the transition state of the gas-phase ligand exchange MoCp2Cl2 + AlH3 → MoHCpCl2 + AlH2Cp (triplet pathway, step 1 of 2) was studied in ωB97X-D3(BJ), where its distance between the Al and C atoms that become bonded in the reaction equals 2.31 Å and its Mayer bond index of the Al-C bond that the reaction creates equals 0.70.
C on Si's site near the interface of SiO2 on the polar faces of 4H-SiC (model 3) (0.8 Å into the 4H-SiC from interface 1, the Si face, (0001), of 4H-SiC against SiO2, at a site bonded to 3 C + 1 O) was studied in TASK (remark: one site in one model; the same calculation in HSE06 missed its lab check), where its defect effective U parameter centered on charge state 0 equals 1.77 eV and its defect effective U parameter centered on charge state -1 equals 1.20 eV.
Within r2SCAN-D4/SMD//B3LYP-D4, aqueous-phase Si–O bond cleavage by H2O in a Si(CH<sub>3</sub>)(OH)<sub>2</sub>-OH cluster model of low-k organosilicate glass (microsolvated by 3 additional waters, in pure water, associative channel) (remark: this method missed its lab check; in ωB97M-V/SMD it lies below a neighboring minimum, so is no barrier from that side) is found to have a Gibbs free energy of the first transition state (Si-O bond formation and 2 H transfers) relative to the separated reactants at 25 °C of 94.2 kJ mol⁻¹ and a Gibbs energy change from the separated reactants to transition state 2 (Si–O bond scission accompanied by 2 hydrogen transfers) at 25 °C of 94.1 kJ mol⁻¹.
Within r2SCAN+rVV10, the etch step (*Si)SiBr3 + Br(g) → *Si• + SiBr4(g) (Br• breaking the last Si-Si back bond; once the site has reacted with 2 HBr) on H-terminated Si(111) with one H per top-layer Si atom (1.15 nm² surface cell) (remark: not checked against measurements; without the halogen atom's spin-orbit coupling) is found to have an initial-state adsorption energy E<sub>ads</sub> (negative values indicate binding) of -0.37 eV and a reaction energy ΔE = E(separated products) − E(separated reactants) of -2.17 eV.